Simulation summary

ScNbO4 (space group I41md), no spin / r2SCAN / density: 4.70 g/cm³ / cohesive energy: 6.96 eV/atom
Sr₂₄Nb₁₅VO₆₄ (space group #160) / r2SCAN / density: 4.69 g/cm³ / energy above competing phases: 60 meV/atom / cohesive energy: 6.27 eV/atom